DFT results

Within ωB97M-V//ωB97X-D3(BJ), gaseous Ti(OMe)4(AsH3) (name: (arsine)tetramethoxotitanium) is found to have an As 4p character of the vertically ionized orbital of 47 %, an O 2p character of the vertically ionized orbital of 25 %, a H 1s character of the vertically ionized orbital of 12 %, an As 4s character of the vertically ionized orbital of 12 % and a r_rms (ionized orbital, vertical ionization) of 2.2 Å.